Compound  System  Functional  Remark  Result
free-standing (101) slab of tetragonal (P42/nmc) Hf0.5Zr0.5O2 with 5 cation layers  cations ordered in alternating Hf and Zr planes, 4 HF added to each face of the 45 Å² surface cell, Miller indices for a 3.6 × 3.6 × 5.2 Å cell  one-shot HSE06 on r²SCAN+rVV10 orbitals and geometries  not checked against measurements; it may have no barrier to the lower form; only metastable  surface energy (mean of both faces, relative to the crystal and free HF at 0 K) -0.88 J/m²; ΔE vs. bulk m-phase (P21/c) and free HF at 0 K -121.3 meV per cation; ΔE_ads per HF vs. the bare slab (exothermic if negative) -1.448 eV
gaseous InMe2(OMe2)  name: (dimethyl ether)dimethylindium  ωB97M-V//ωB97X-D3(BJ)  not checked against measurements  adiabatic EA (anion relaxes to weakly associated fragments) 1.01 eV